Calculated properties

Task: estimate the r²SCAN on r²SCAN+rVV10 geometries result for a surface Ti atom (bonded to 5 N, and to C of the adsorbate; 0.1 Å above the adsorbate-free surface's top heavy atom) beside intact adsorbed butanal on bare (100) face of TiN (surface coverage 0.86 nm⁻²).
Answer: Ti Bader charge (ground state) 1.89 e and Bader charge of Ti with the core hole (hole charge included) 1.51 e

Task: estimate the r²SCAN on r²SCAN+rVV10 geometries result for a surface Ti atom (bonded to 8 Si, and to N of the adsorbate; level with the adsorbate-free surface's top heavy atom) beside intact adsorbed pyridine on bare TiSi2 (001) substrate (C54 phase) (surface coverage 0.64 nm⁻²) (remark: the thin slab distorts; the surface is metastable, as it has a lower form).
Answer: Ti Bader charge (ground state) 1.31 e and Bader charge of Ti with the core hole (hole charge included) 0.91 e

Q: What does r2SCAN give for a Ti atom (bonded to 3 N at 2.04 to 2.07 Å and 1 Hf at 2.87 Å; in the electrode's outer plane) in a stack of (001)-oriented monoclinic HfO2 between two (111)-oriented TiN electrodes (remark: one small model of the interface)?
A: The Ti Bader charge (ground state) is 0.98 e.